Q: What does r2SCAN+rVV10 give for Pd2NiAl3 [P4/mmm]?
A: The V/N is 13.3 Å³/atom.

Q: What does PET-MAD-S 1.6 (machine-learned potential) give for ZrNbSi [Ima2]?
A: The V/N is 17.7 Å³/atom.

Task: estimate the r2SCAN+D3(BJ) result for calcium fluoride [Fm3̄m] (Immm starting geometry) (remark: doubtful: it includes the strain energy of another functional's geometry).
Answer: E_f -4.30 eV atom⁻¹
Experiment gives it a formation enthalpy of -1219.6 kJ/mol.

Task: estimate the r²SCAN result for Ra₂ScBiO₆ [Fm3̄m].
Answer: E_f -2.60 eV atom⁻¹

Task: estimate the HSE06 result for Pb₃Hg₂S₃Te₂ [R3m].
Answer: theoretical min. direct gap 1.037 eV

Q: What does HSE06 give for YNi₂GeSb [I4mm]?
A: The electronic density of states near the Fermi level (within about 0.2 eV) is 0.327 states/eV per atom.

Task: estimate the HISS result for RuCd₂ [I4/mcm].
Answer: electronic density of states near the Fermi level (within about 0.4 eV) 0.367 states/eV per atom and highest Gamma-point phonon wavenumber of the calculated cell 297.3 cm⁻¹

Q: What does PBEsol give for Ba₂O₅I [C2]?
A: The lowest optical phonon frequency at Γ (imaginary shown as negative) is 80.66 cm⁻¹.